LDA run on fluorite-type CoSi₂, applied [110]–[001] shear of +4.5% finished: density of states within about 0.2 eV of the Fermi level = 0.342 states/eV per atom, mean Fermi velocity = 7.372 10⁵ m/s, energy relative to the unstrained cell = 7.951 meV/atom, shear stress = 4.445 GPa